First-principles data

When Cu at the Au position (Cu$_{\mathrm{Au}}$) in AuLa$_{2}$Ge (P4/mmm, No. 123) (1/8 substitution) is calculated with PBEsol, the substitution energy is 1.35 eV.
When Sb substituting for Cu in L10 AuCu (P4/mmm) (1 in 16) is calculated with r2SCAN, the lattice constant a is 2.893 Å, the lattice constant c is 3.575 Å, the mean distance from the doped site to its 12 nearest neighbours is 2.861 Å and the change in volume per atom is 2.998 %.
When the FeCa$_{3}$N$_{3}$(001) surface (Cmcm, No. 63) (slab thickness = 12.4 Å) is calculated with PBEsol, the work function is 2.94 eV.
When a sheet of Al2S2Se (C2/m) (4 layers) is calculated with HISS, the electron affinity is 3.41 eV.
We ran WC on the GaCuPdBa(11$\bar{2}$0) surface (R3m, No. 160) (slab thickness = 8.7 Å) and found that its density of states within about 0.2 eV of the Fermi level is 0.656 states/eV per atom.
When Sn2GeN4 (Imma) is calculated with PET-MAD-S 1.6 (machine-learned potential), the volume is 12.1 Å³ per atom.
We ran PET-OMat-S (machine-learned potential) on a neutral Rb vacancy defect (Vac$_{\mathrm{Rb}}$) in Na$_{3}$Rb$_{2}$Br$_{5}$ (C2/m, No. 12) (30 atoms per supercell, pure elements as reference) and found that its formation energy is 3.83 eV.
We ran BEEF-vdW on Ga$_{2}$Au$_{3}$Pd$_{3}$ (P$\bar{6}$2m, No. 189) (remark: doubtful: it includes the strain energy of another functional's geometry) and found that its formation energy is -0.32 eV per atom.
We ran LDA+U on Al substituting for V (4-fold site) in β-V2O5 (P21/m) (1 in 8) (remark: doubtful: the moment doesn't fit the electron count, so bands are partly filled on this k-mesh) and found that its calculated widest gap near the Fermi level is 1.074 eV and its calculated gap between filled and empty levels is 0.000 eV. Experiment gives undoped V2O5 (Pmmn) a band gap of 2.1 eV.
When a (010) film of Sn$_{2}$In$_{3}$Mg (thickness ≈ 14 Å, indices referred to the ordered cell, Sb substituted for the outermost Sn) is calculated with PBEsol, the mean distance to the nearest neighbour is 3.128 Å, the height between the outermost atoms is 12.07 Å and the distance from a replaced site to the nearest atom of the rest of the film is 3.029 Å.
We ran r2SCAN on C at the N position (C$_{\mathrm{N}}$) in InY$_{2}$N (R$\bar{3}$m, No. 166) (1/7 substitution) and found that its substitution energy is 2.35 eV.
When the CrCsSe$_{2}$(11$\bar{2}$0) surface (R$\bar{3}$m, No. 166) (slab thickness = 7.7 Å) is calculated with HSE06, the net magnetic moment is 0.75 μB per atom.
When the (010) surface of TaPd2 (Immm) (5.8 Å film) is calculated with PBEsol, the density of states within about 0.2 eV of the Fermi level is 1.087 states/eV per atom.
We ran MACE-MPA-0 (machine-learned potential) on a neutral Ba vacancy defect (Vac$_{\mathrm{Ba}}$) in BiPdBaSb (P2$_{1}$/m, No. 11) (32 atoms per supercell, pure elements as reference) and found that its formation energy is 3.17 eV.
When Mn at the In position (Mn$_{\mathrm{In}}$) in chalcopyrite InCuTe$_{2}$ (dopant: Mn, 10%) is calculated with PBEsol (remark: doubtful: the moment doesn't fit the electron count, so bands are partly filled on this k-mesh), the net spin moment of the cell is 4.25 μB and the largest spin moment on one atom is 4.052 μB.
We ran HSEsol on Ga$_{3}$Zn$_{3}$V (R$\bar{3}$m, No. 166) and found that its elastic constant C33 is 189.5 GPa, its elastic constant C44 is 48.15 GPa, its Poisson's ratio (Hill average) is 0.250, its longitudinal speed of sound in a polycrystal is 5.285 km/s, its transverse speed of sound in a polycrystal is 3.050 km/s and its elastic Debye temperature is 405.9 K.
We ran HSE06 on the (10-10) surface of Sc4CoPd2Zn (R-3m) (4.0 Å film) (remark: doubtful: it includes the strain energy of another functional's geometry) and found that its surface energy is 1.48 J/m².
When a neutral Tl interstitial in AgTlRhF6 (P312) (27-atom cell) is calculated with PBEsol, the density of states within about 0.4 eV of the Fermi level is 0.662 states/eV per atom, the spin polarisation near the Fermi level is -26.49 %, the net spin moment of the cell is 1.947 μB and the largest spin moment on one atom is 0.335 μB.
When the SnZr$_{3}$N(100) surface (Cmcm, No. 63) (slab thickness = 3.4 Å) is calculated with HSE06 (remark: doubtful: it includes the strain energy of another functional's geometry), the surface energy is 1.76 J/m².
We ran LDA on the Y$_{2}$MgF$_{8}$(001) surface (C2/m, No. 12) (slab thickness = 12.9 Å) and found that its electron affinity is 1.73 eV.
When GaSc$_{5}$N$_{6}$ (Pmmm, No. 47) is calculated with r2SCAN+D3(BJ)-ATM, the calculated widest gap near the Fermi level is 0.690 eV and the calculated gap between filled and empty levels is 0.690 eV.
When Cd substituting for Tl in RbTlI2 (R3m) (1 in 7) is calculated with HSE06, the calculated widest gap near the Fermi level is 1.653 eV, the calculated gap between filled and empty levels is 1.026 eV, the net spin moment of the cell is 1 μB and the largest spin moment on one atom is 0.545 μB.
When Sr3ScTi2O9 (P-3m1) is calculated with HSE06, the density of states within about 0.4 eV of the Fermi level is 0.336 states/eV per atom.
When a neutral W-on-Mo antisite (W$_{\mathrm{Mo}}$) in MoWNbTa (F$\bar{4}$3m, No. 216) (32 atoms per supercell, pure elements as reference) is calculated with MACE-MPA-0 (machine-learned potential), the formation energy is 0.13 eV.